First-principles data

| crystal | case | theory | remark | principal ¹¹⁵In hyperfine coupling constant of smallest magnitude [MHz] | intermediate-magnitude principal value of the ¹¹⁵In hyperfine tensor [MHz] | principal ¹¹⁵In hyperfine coupling constant of largest magnitude [MHz] |
|---|---|---|---|---|---|---|
| bixbyite indium oxide | Be on the In site, charge 0, spin 1/2, on the In site with 6 O at a mean 2.19 Å, about C1 symmetry, nucleus: In with 6 O at 2.18 to 2.20 Å, 3.7 Å from the atom with the most spin | HSE | a lower, rearranged state exists; the isotropic part lacks core polarization | -12.9 | -13.1 | -14.2 |
| zinc-blende indium phosphide | In antisite on the P site, charge +3, spin 1/2, about Cs symmetry, nucleus: In with 4 P at 2.54 to 2.58 Å, 6.51 Å from the atom with the most spin, mean of 2 alike | HSE | this charge is never the stable one; the isotropic part lacks core polarization | 15.8 | 16.1 | 23.4 |